Computed values

rev-vdW-DF2 run on the transition state for diffusion of N into the Si-terminated PtSi(011) surface, axes b < a < c, 1.3 N atoms/nm², between its most stable site on the surface and that up to 2.37 Å deep (remark: the saddle leads to a state with a displaced host atom) finished: frozen-host vibration frequency of the nitrogen atom for the softer of its two modes transverse to the path = 318 1/cm, N vibrational frequency (higher of two transverse modes, frozen lattice) = 805 1/cm
rev-vdW-DF2 run on nitrogen interstitial in the subsurface region of NbSi2(10-12) (Si-terminated), the most weakly bound atom of an adsorbed layer of 9.8 N atoms/nm² (10 per cell), with the others left on the surface, most stable site 2.15 to 4.3 Å deep (remark: the layer reconstructs the surface, and other reconstructions may be lower) finished: smallest of the three nitrogen vibration frequencies in the rigid-lattice approximation = 416 1/cm, N local vibrational mode (LVM) frequency, middle of three, host frozen = 501 1/cm, vibrational wavenumber of N in the frozen host (highest of its three modes) = 841 1/cm
rev-vdW-DF2 run on interstitial N atom beneath the Ru(10-11) surface, the most weakly bound atom of an adsorbed layer of 4.5 N atoms/nm² (3 per cell), with the others left on the surface, most stable site 2.15 to 4.3 Å deep finished: smallest of the three nitrogen vibration frequencies in the rigid-lattice approximation = 416 1/cm, N local vibrational mode (LVM) frequency, middle of three, host frozen = 529 1/cm, vibrational wavenumber of N in the frozen host (highest of its three modes) = 547 1/cm
rev-vdW-DF2 run on the transition state for diffusion of N into the Al/Ir-terminated IrAl(110) surface, the most weakly bound atom of an adsorbed layer of 5.9 N atoms/nm² (3 per cell), with the others left on the surface, between its most stable site up to 2.15 Å deep and that 2.15 to 4.3 Å deep (remark: the layer reconstructs the surface, and other reconstructions may be lower) finished: frozen-host vibration frequency of the nitrogen atom for the softer of its two modes transverse to the path = 596 1/cm, N vibrational frequency (higher of two transverse modes, frozen lattice) = 899 1/cm
rev-vdW-DF2 run on nitrogen interstitial in the subsurface region of Al3Ti(110) (Al-terminated), the most weakly bound atom of an adsorbed layer of 10.0 N atoms/nm² (7 per cell), with the others left on the surface, most stable site 2.15 to 5 Å deep (remark: the layer reconstructs the surface, and other reconstructions may be lower; a whole plane shifted sideways, so it may depend on the slab's size) finished: smallest of the three nitrogen vibration frequencies in the rigid-lattice approximation = 369 1/cm, N local vibrational mode (LVM) frequency, middle of three, host frozen = 469 1/cm, vibrational wavenumber of N in the frozen host (highest of its three modes) = 609 1/cm